Formula; Space group; Case; Functional; Remark; Result
Nb3AlC2; P6_3/mmc; -; r2SCAN+rVV10; -; atomic volume 13.4 Å3/atom
Zr5CuIn3 (10-10) surface; P-62m; -; DFT-PBEsol; -; surface energy 1.58 J/m²
Y2Sc3Rh2; C2/c; -; DFT-r2SCAN; -; "calculated density 5.34 g/cm3; ΔE vs. competing phases 15 meV/atom; crystal binding energy relative to isolated atoms 5.07 eV atom⁻¹; Fermi-level density of states 1.04 per eV per atom"
Ti3TaN2; P2_1/m; -; DFT-r2SCAN; -; "calculated density 7.81 g/cm3; ΔE vs. competing phases 53 meV/atom; crystal binding energy relative to isolated atoms 6.61 eV atom⁻¹; Fermi-level density of states 0.41 per eV per atom"
ScIr2O6; P2_1/m; -; DFT-r2SCAN; -; atomic volume 11.2 Å3/atom
LuTiTaO6; P21/c; neutral O vacancy; DFT-r2SCAN; -; net magnetic moment of the vacancy supercell relative to the pristine supercell 0.00 μB
HfGa; Pnma; -; DFT-r2SCAN; -; "G 86 GPa; Young's modulus (Y) 213 GPa"
TbAl4 (105) surface; Imma; -; DFT-r2SCAN; -; vacuum work function 4.05 eV
ThCo2Al5; Immm; -; DFT-r2SCAN; -; atomic volume 16.3 Å3/atom
TiGeO4; Cmmm; -; a calculation of effective masses (r2SCAN on HSE06's structure, without spin-orbit coupling); -; "average effective mass of holes 1.71 mₑ; lowest hole effective mass in any crystal direction 1.38 mₑ; highest hole effective mass in any crystal direction 2.39 mₑ; valence-band DOS effective mass 1.73 mₑ; energy separation between the highest and second-highest valence bands at the VBM k-point 0.67 eV; minimum splitting between the top two valence bands near the VBM 0.63 eV"
GdNi4In (111) surface; F-43m; -; DFT-r2SCAN; -; surface energy 1.69 J/m²
YVB4; Pbam; (211) surface; DFT-r2SCAN; -; surface energy 2.46 J/m²
Sr4Ta2Nb4O13; I4/mmm; spin polarization neglected; DFT-r2SCAN; -; atomic volume 13.5 Å3/atom
Hg2CdTe2Se (010) surface; Imm2; -; r2SCAN+rVV10; -; ionization potential (IP) 5.33 eV
Re3Pd; Pm-3m; -; DFT-r2SCAN; -; "calculated density 18.98 g/cm3; crystal binding energy relative to isolated atoms 6.58 eV atom⁻¹; Fermi-level density of states 0.626 per eV per atom"
Cd15ZnO16; Im-3m; -; DFT-HSE06; -; calculated energy gap 0.89 eV
Zn2SnS4; I-42m; -; r2SCAN+rVV10; -; ΔE_f -0.73 eV atom⁻¹
LuPtIn; P-62m; -; DFT-r2SCAN; -; net magnetic moment μ 0.00 μB/atom
Fe5Co; P-3m1; -; DFT-r2SCAN; -; atomic volume 11.5 Å3/atom
CrZr3Se8; R-3m; -; r2SCAN+rVV10; -; "interlayer sliding barrier 2.97 meV/Å²; interlayer sliding barrier (at the harder gap if there are two) 2.97 meV/Å²"
BaSn3O7; P-62c; -; DFT-HSE06; -; ΔE_f -1.72 eV atom⁻¹
BaRhIn2; Cmcm; -; r2SCAN, for its lowest face; -; "specific surface energy 0.67 J/m²; Φ 2.01 eV"
La17Sc6SbO36; P1; -; DFT-HSE06; -; "calculated density 5.63 g/cm3; ΔE vs. competing phases 54 meV/atom"
Sc4Sb3Se; R-3m; -; r2SCAN+rVV10; -; net magnetic moment μ 0.00 μB/atom
Tl2Fe2HfMo6O24; P-1; -; r2SCAN+U; -; ΔE_f -2.00 eV atom⁻¹
Mg4ZnO5; C2/m; -; DFT-r2SCAN; -; "m*_DOS,e 0.35 mₑ; valence-band DOS effective mass 3.22 mₑ; closest approach in energy of the next band to the lowest conduction band in the vicinity of the CBM 4.15 eV; smallest principal value of the conduction-band effective mass tensor 0.36 mₑ; effective electron mass m_n* in the direction of largest mass 0.36 mₑ; energy separation between the CBM and the opposite-spin conduction band edge 0.00 eV"
RbRe3As2; C2/m; -; DFT-PBEsol; -; "calculated density 10.62 g/cm3; ΔE vs. competing phases 12 meV/atom; Fermi-level density of states 0.35 per eV per atom"
BaAu2As4 (001) surface; Fddd; -; r2SCAN+rVV10; may be polar; surface energy 0.80 J/m²
Heusler Ru2FeSi (211) surface; -; -; r2SCAN+rVV10; -; vacuum work function 4.50 eV
Pb2Bi2Te5; P-3m1; -; r2SCAN+rVV10; -; atomic volume 34.8 Å3/atom
HfZrN; Pmn21; (021) surface; DFT-r2SCAN; -; surface energy 2.08 J/m²
BaSiN2; Cmce; -; DFT-HSE06; -; net magnetic moment μ 0.00 μB/atom